Simulation summary

- Au₂BaS₄Sn [#23]: r2SCAN+rVV10 shifted to the HSE06 gap theoretical absorption onset energy minus bandgap 1.15 eV, optical absorption edge at 10 μm⁻¹ (direct transitions only) 2.84 eV, direct contribution to the absorption coefficient at 589 nm 0.15 per μm, ideal solar cell efficiency for a 0.5 μm thick absorber with direct absorption only 7.3 %